Calculations on tetragonal CuAgF3 (P4/mmm) with r²SCAN+U yield an average volume per atom of 12.6 Å³ per atom. With r²SCAN+U+rVV10, we obtain for TlCoCrCl6 (C2) an average volume per atom of 26.1 Å³ per atom. Calculations on monoclinic Zr2MnNa2Te6 (C2/m) with r²SCAN+rVV10 yield an average volume per atom of 30.1 Å³ per atom. With r2SCAN, we obtain for tetragonal Pd2NiMg3 (P4/mmm) an average volume per atom of 15.1 Å³ per atom.